HfTiMn2 (P4/mmm) | r2SCAN | unscreened plasma energy of free electrons 5.89 eV | least unscreened plasma energy over polarisations 5.83 eV | lowest plasmon 17.10 eV | sunlight absorbed by an opaque piece 42 % | daylight through a 10 nm film 40 % | width of hyperbolic range 0.00 eV
Ca3MgAl (Cmcm) | r2SCAN | unscreened plasma energy of free electrons 3.42 eV | least unscreened plasma energy over polarisations 3.29 eV | lowest plasmon 10.35 eV | plasmonic quality −ε1/ε2 at 633 nm 0.85 | sunlight absorbed by an opaque piece 35 % | daylight through a 10 nm film 47 %